First-principles data

1. Ga2Gd4O9 [P21/c], (110) facet: DFT-r2SCAN surface energy σ 1.12 J m-2